Simulation summary

Task: estimate the DFT (r2SCAN) result for Nb2SO3 (space group Pm) (remark: doubtful: it includes the strain energy of another functional's geometry).
Answer: energy of mixing from NbO2 and NbS2 in the R3m structure 10.86 meV/atom